- Mg4SeTe3 (P-4m2, tetragonal): r²SCAN+rVV10 largest phonon frequency in the Brillouin zone 305 cm⁻¹, ω_LO,max at Γ 305 cm⁻¹, arithmetic mean of the phonon frequencies 167 cm⁻¹, θ_D (from mean phonon frequency) 321 K, largest phonon band gap 89 cm⁻¹, energy of zero-point lattice vibrations 31.2 meV atom⁻¹
- Mg6MnO8 (Fm-3m, cubic): r²SCAN+U largest phonon frequency in the Brillouin zone 702 cm⁻¹, ω_LO,max at Γ 698 cm⁻¹, arithmetic mean of the phonon frequencies 412 cm⁻¹, θ_D (from mean phonon frequency) 790 K, largest phonon band gap 0 cm⁻¹, energy of zero-point lattice vibrations 76.5 meV atom⁻¹